Simulation summary

When CH₃CH(CH₃)OH* → CH₃C(CH₃)OH* + H* on Ru(0001) precovered with 2.9 CH₂CHCH₂/nm² (1.02 nm² cell) is calculated with rev-vdW-DF2 (remark: this method missed its lab check on clean surfaces' barriers), the reaction barrier measured from the adsorbed reactant is 0.96 eV.